Computed values

* (101) face of alpha-cristobalite SiO2 carrying 4.9 hydroxyls per square nanometre as single silanols, Si atom (bonded to 2 F, and to O of the surface) of intact adsorbed SiF2, surface coverage 0.61 nm⁻²: r²SCAN+rVV10 (remark: at best metastable, as a reacted form is lower) length of the shortest silicon–fluorine bond 1.64 Å, largest bond length d(Si–F) 1.65 Å, interatomic distance of the Si-O bond (adsorbate to substrate) 2.07 Å, height along the surface normal, measured from the adsorbate-free slab's topmost heavy atom 1.9 Å
* amorphous Al2O3 surface with OH at an areal density of 7.2 nm⁻², Si atom (bonded to 2 F, and to O of the surface) of intact adsorbed SiF2, surface coverage 0.90 nm⁻²: r²SCAN+rVV10 (remark: one small patch, and a learned potential made the glass; the surface is metastable, as it has a lower form; a bond of the surface opens) length of the shortest silicon–fluorine bond 1.65 Å, largest bond length d(Si–F) 1.68 Å, interatomic distance of the Si-O bond (adsorbate to substrate) 1.85 Å, height along the surface normal, measured from the adsorbate-free slab's topmost heavy atom 0.3 Å
* (2×2)-O_fcc/Ir(111) at θ_O = 0.25, Si atom (bonded to 2 F, and to O and Ir of the surface) of intact adsorbed SiF2, surface coverage 0.98 nm⁻²: r²SCAN+rVV10 (remark: a bond of the surface opens) length of the shortest silicon–fluorine bond 1.58 Å, largest bond length d(Si–F) 1.59 Å, interatomic distance of the Si-O bond (adsorbate to substrate) 1.63 Å, interatomic distance of the Si-Ir bond (adsorbate to substrate) 2.36 Å, height along the surface normal, measured from the adsorbate-free slab's topmost heavy atom 1.0 Å